Calculated properties

According to r2SCAN, on the structure from HSE06, lithium metatitanate [C2/m, no. 12] has an electronic contribution to the dielectric constant (r2SCAN) of 4.33.
At the r2SCAN, on the structure from HSE06 level, La4O5Te [P-3m1, no. 164] shows an electronic contribution to the dielectric constant (r2SCAN) of 5.38.